Simulation summary

Task: estimate the r2SCAN on HSE06 geometries result for Lu on Hf's site next to Ti on Hf's site in monoclinic HfO2 [P21/c] (charge 0, spin 1/2, about C1 symmetry, nucleus: Hf with 7 O at 2.04 to 2.27 Å, 2.27 Å from the atom with the most spin) (remark: hardly checked against measurements for such a metal; the isotropic part lacks core polarization).
Answer: isotropic component of the ¹⁷⁷Hf hyperfine tensor -12.8 MHz and ¹⁷⁷Hf anisotropic hyperfine parameter b (A∥ = a + 2b) -0.56 MHz